Calculated properties

Task: estimate the PBE0-D3(BJ)//ωB97X-D3(BJ) result for the gas-phase DEA reaction AsOBr2 + e⁻ → AsBr2 + O⁻ (remark: not checked against measurements).
Answer: thermochemical threshold energy at 0 K 1.93 eV

Task: estimate the r²SCAN result for the IDB*-type inversion domain boundary on the (10-10) plane of hexagonal AlN [#186] (compressed by 3% perpendicular to the plane, with the work term for that constant stress included).
Answer: expansion normal to the fault 0.022 Å

Q: What does r²SCAN give for hydrogen interstitial defect in a-In-Ga-O, In/Ga = 1/5 (defect charge -1, H bridging Ga and In at 1.89 and 1.94 Å respectively, H to nearest O 2.46 Å) (remark: a learned potential made the glass; this method's wavenumbers just missed their lab check)?
A: The highest harmonic wavenumber of H is 1125 cm-1 and the Bader charge of H is -0.46 e.

Task: estimate the r²SCAN result for an In atom (with a share of the trapped electrons; neighbours O at 2.15, 2.16, 2.16, 2.27 and 2.52 Å; nearest metal In at 3.09 Å; 1.73 Å from the defect) at an O vacancy (charge 0; the missing O was bonded to 3 In and 1 Zn; nearest metals In at 1.7 Å, In at 2.1 Å, Zn at 2.4 Å, In at 2.7 Å and Zn at 3.1 Å) in amorphous oxide with a metal composition of In:Ga:Zn = 4:2:3 (remark: not checked against measurements; a learned potential made the glass; it may ionize in a larger cell; with the core hole its sign may differ).
Answer: initial-state In 1s binding-energy shift (relative to its element's mean in the defect-free film) 0.02 eV and initial-state In 1s binding-energy shift (relative to the same atom without the defect) 0.58 eV

Task: estimate the PBEsol result for tetragonal Ni2SrP2 [#139] (r2SCAN-optimized geometry).
Answer: mean Fermi velocity 5.12 ×10⁵ m/s

Task: estimate the a collision-limit estimate on ωB97M-V//PBE0-D3(BJ) result for the gas-phase reaction TaCl5(AsH3) → TaCl5 + AsH3 (remark: not checked against measurements; at the collision or kT/h limit).
Answer: log10 of an upper bound on the high-pressure rate constant in s⁻¹ (300 °C) 13.1

Task: estimate the PBEsol result for an isolated Mo adatom on Cu(100) whose top layer contains Au at a fraction of 1/4 (remark: the same calculation in r2SCAN+rVV10 missed its lab check on metal adatoms; the adatom is metastable, as it's lower once it enters or rearranges the surface; the added element's arrangement is assumed).
Answer: adsorption energy from the free atom (negative if bound) -3.103 eV

Task: estimate the DD-r2SCAN result for Zn on Si's site in α-quartz SiO2 [P3221] (net spin 1 μB at charge -1 and 0 μB at charge -2).
Answer: mass-weighted displacement ΔQ between the charge states (-1/-2) 3.32 amu^½ Å and largest displacement of an atom between the charge states (-1/-2) 0.30 Å

Q: What does PBEsol give for rutile-type TiO2 with 7 Sn substituted for Ti per 8 formula units (one quasi-random cell, stress-free, space group Immm, the ideal rutile cell's axes a ≤ b) (remark: the same calculation in PBEsol on the r2SCAN+rVV10 structure missed its lab check)?
A: The optical permittivity along a is 4.74, the optical permittivity along b is 4.74 and the optical permittivity along c is 5.26.

Task: estimate the r²SCAN result for an O atom (neighbours Ga at 1.81 Å (which has 3 O), Ga at 1.86 Å (4 O), Zn at 2.03 Å (3 O); 2.88 Å from the defect) at an O vacancy (charge +1; the missing O was bonded to 3 Ga; nearest metals Ga at 1.6 Å, Ga at 1.7 Å, Ga at 2.6 Å, Ga at 3.3 Å and Ga at 3.4 Å) in a-GaZnO (Ga:Zn = 5:1) (remark: not checked against measurements; a learned potential made the glass; the structure isn't a minimum in HSE06; this form is never the stable one in HSE06).
Answer: isotropic ¹⁷O hyperfine coupling -32.6 MHz, principal ¹⁷O hyperfine value (smallest in size) -10.6 MHz, principal ¹⁷O hyperfine value (middle in size) -11.6 MHz and principal ¹⁷O hyperfine value (largest in size) -75.5 MHz

Q: What does r2SCAN on HSE06 geometries give for Au_Si–F_i in Si (spin-1/2 center with charge -1, near-Cs symmetry) (remark: sensitive to the k-mesh)?
A: The net spin on all the Au atoms is 0.15 electrons, the net spin on all the F atoms is 0.01 electrons and the net spin on all the Si atoms is 0.83 electrons.

Q: What does CCSD(T)//ωB97X-D3(BJ) give for gaseous AlMe(OSiMe3) (name: methyl(trimethylsiloxo)aluminium) (remark: not checked against measurements)?
A: The vertical ionization energy is 7.18 eV, the adiabatic ionization energy (the cation is rearranged) is 6.25 eV, the vertical electron affinity is 0.92 eV, the adiabatic electron affinity is 1.25 eV and the anion vertical detachment energy is 1.59 eV.

Q: What does PW6B95-D3(BJ)//ωB97X-D3(BJ) give for the reactant complex of the gas-phase reaction Hf(CH3)2Cp2 + HOSiH2OSiH2OH → Hf(OSiH2OSiH2OH)(CH3)Cp2 + CH4 (singlet; path: proton relay through the neighboring OH; second reactant: a molecular model of a pair of neighbouring silanols; surface modeled: silica) (remark: not checked against measurements)?
A: The enthalpy at 298 K relative to the separated reactants is -32.8 kJ/mol.

Q: What does LAK ΔSCF on r2SCAN geometries give for a Ga atom (neighbours O at 1.87, 1.87 and 1.89 Å; H at 1.56 Å; nearest metal Ga at 3.18 Å; 1.56 Å from the defect) at interstitial H (charge -1; as H on metal; nearest metals Ga at 1.6 Å, Ga at 2.5 Å, Ga at 2.5 Å, In at 2.9 Å and Ga at 3.2 Å) in a-InGaO (In:Ga = 1:1) (remark: not checked against measurements; a learned potential made the glass; usually not the lowest form at this charge; without the cell's charged background, about 0.2 eV higher per unit of positive charge)?
A: The core-level Ga 2p binding-energy shift (relative to its element's mean in the defect-free film) is -0.25 eV.

Task: estimate the rev-vdW-DF2 result for Ti(C6H6)2 adsorbed on C54-TiSi2(111) with Si termination.
Answer: shortest bond from adsorbate Ti to surface Si 2.89 Å, longest Ti-C bond length within the adsorbate 2.37 Å and longest C-C bond length within the adsorbate 1.42 Å

Task: estimate the r2SCAN+rVV10 result for isolated In atom on free-standing monolayer h-BN with a 55-77 Stone-Wales defect (at the saddle point for penetration through the sheet) (remark: the atom heals the defect).
Answer: height above the sheet's mid-plane -0.18 Å, Bader charge of In 1.44 e, Hirshfeld moment of In 0.18 μB, net spin moment 1 μB, shortest In-N distance 1.96 Å and shortest In-B distance 2.25 Å

Task: estimate the a collision-limit estimate on ωB97M-V//PBE0-D3(BJ) result for the gas-phase reaction TaCl2(OH)3 → TaCl(OH)3 + Cl (remark: not checked against measurements).
Answer: log10 of an upper bound on the high-pressure rate constant in s⁻¹ (200 °C) -27.9, log10 of an upper bound on the high-pressure rate constant in s⁻¹ (300 °C) -19.9 and log10 of an upper bound on the high-pressure rate constant in s⁻¹ (400 °C) -14.3

Q: What does r2SCAN+rVV10 with HSE06 band edges give for Ru_Hf in CdI2-type HfS2 (remark: a further charge may be stable)?
A: The highest stable charge is 1 e and the lowest stable charge is -2 e.

Q: What does r2SCAN+rVV10//rev-vdW-DF2 give for cyclo[CH(SiI)CHCHCHCH]* ⟶ cyclo[CH(Si)CHCHCHCH]* + I* on TaSi2(10-12) with Si termination (remark: not checked against measurements; the surface itself rearranges)?
A: The reaction energy (each species adsorbed separately) is -0.68 eV.

Q: What does PBEsol ΔSCF on r2SCAN+rVV10 geometries give for a C atom (in C3H9Si; bonded to 3 H and Si; one of 3 alike) of the adsorbed product of the step SiMe3(NMe2) → SiMe3* + NMe2* on bare Ru(0001) (coverage 0.99 per nm²) (remark: its lab check passed, but had no case like this; the product may have lower forms)?
A: The core-level C 1s binding energy (from the Fermi level, calibrated to one measured line) is 283.34 eV.

Task: estimate the r2SCAN+rVV10 on rescaled rev-vdW-DF2 geometries result for Sb_Al in RuAl(100) (Al termination, depth 5.8 Å) (remark: the same calculation in rev-vdW-DF2 missed its lab check on pure metals).
Answer: substitution energy (Sb taken from gaseous SbH3 minus 3/2 H2, Al returned to solid Al) -0.40 eV

Task: estimate the r2SCAN+rVV10 result for polar orthorhombic ZrO2 (space group Pca2_1) with 3.12% of the cations replaced by Gd and 3.12% by Ta (fully relaxed, single Zr30GdTaO64 SQS).
Answer: volume per cation site 34.03 Å³ and mean polar displacement of the anions from their fluorite sites 0.287 Å

Q: What does HSE06 give for interstitial H in amorphous In-Ga-Zn oxide (In:Ga:Zn = 2:1:1) (171-atom sample no. 1, Fermi level at the conduction band minimum, against ½H2) (remark: a learned potential made the glass; not checked against measurements)?
A: The formation energy at the most stable site (charge +1) is -1.10 eV and the formation energy at the most stable site (charge -1, counting only the hydride at -1) is 0.75 eV.

Task: estimate the LAK on r2SCAN geometries result for a Zn atom (bonded to 4 O at 1.91 to 2.13 Å) in amorphous oxide with a metal composition of In:Ga:Zn = 1:1:4 (pristine, quenched model 4) (remark: such values missed their lab check; a learned potential made the glass).
Answer: quadrupole coupling C_Q of ⁶⁷Zn 23.7 MHz

Q: What does optB88-vdW//rev-vdW-DF2 give for adsorbed SiClI2 on Co/Si-terminated CoSi2(110) (remark: the same calculation in rev-vdW-DF2 missed its lab check; some starts fell apart, so it may be short-lived)?
A: The formation energy (against HCl(g), SiH4(g), HI(g) and H2(g)) is -3.92 eV.

Task: estimate the HSE06-D3(BJ) on r2SCAN+rVV10 geometries result for parallel-aligned bilayer H-MoTe2 during the sliding transition from AbA-BcB to AbA-CaC (under -2% biaxial strain, stacking listed bottom to top, anions in uppercase) (remark: not checked against measurements).
Answer: change in the electrostatic potential step (vacuum above minus below) 83.3 mV and switchable 2D polarization (half the magnitude of the change in the vertical dipole per area) 0.369 pC/m

Q: What does RPBE give for θ-CuAl2 (101)[010] STGB containing Mo substituted for Cu (solute coverage of 1.08 nm⁻²) (remark: not checked against measurements; a lower structure of the clean boundary exists; the functionals disagree on the sign)?
A: The segregation energy from the same sort of site in bulk CuAl2 (negative if bound) (most stable site) is -0.01 eV.

Q: What does r2SCAN ΔSCF on r2SCAN+rVV10 geometries give for a C atom (in C4H9S; bonded to 3 H and C) of reacted BuSH (split into C4H9S (on Mo) and H (on Mo)) on adsorbate-free Mo (110) facet (adsorbed at a surface density of 0.89 × 10¹⁴ per cm²) (remark: its lab check passed, but had no case like this; other products may be lower; the hole is probably overscreened in this small cell)?
A: The core-level C 1s binding energy (from the Fermi level, calibrated to one measured line) is 284.79 eV.

Q: What does HSE06 give for o-ZrO2 (Pca21) with 6.25 cation % Y filled layer by layer into adjacent cation planes stacked along [001] and compensating vacancies at 1.56% of the O positions (σ = 0, Zr30Y2O63 supercell)?
A: The mean static permittivity (at fixed strain) is 27.6, the mean optical permittivity is 4.61, the static permittivity along the long axis a (at fixed strain) is 21.3, the static permittivity along b (at fixed strain) is 28.6 and the static permittivity along the polar axis c (at fixed strain) is 33.0.

Task: estimate the r2SCAN-D4/SMD//B3LYP-D4 with no outer waters result for the aqueous conversion of [Cu(C6H4N3)(H2O)] (linear, singlet, ligand bound by 1 ring N) to [Cu(C6H5N3)(OH)] (linear, singlet, ligand bound by 1 ring N, protonated at ring N) (balanced by liquid water; ligand, in any protonation state: benzotriazole) (remark: not checked against measurements).
Answer: standard Gibbs energy change at 25 °C 1.0 kJ/mol

Q: What does ωB97M-V/C-PCM//B3LYP-D4 give for Si–H bond cleavage in the silicon cluster model Si(SiH3)2F-H by OH⁻ in aqueous solution (3 additional explicit water molecules, 1 M etchant, associative mechanism) (remark: this method missed its lab check)?
A: The Gibbs energy barrier at 25 °C (largest rise from the reactants or any minimum reached first) is 48.9 kJ/mol and the log10 of the Eyring rate per bond in s⁻¹ (25 °C, 1 mol/L of etchant) is 4.2.

Task: estimate the r2SCAN+rVV10 result for Cu_6 on clean NiAl(110) (most stable flat-lying geometry).
Answer: shortest Cu-Cu distance within the cluster 2.40 Å, shortest distance to a surface Ni atom 2.31 Å, net Bader charge on the cluster -1.72 e, net Hirshfeld spin moment on the cluster 0.0 μB and adhesion energy against the free cluster frozen in this shape (positive if bound) 10.70 eV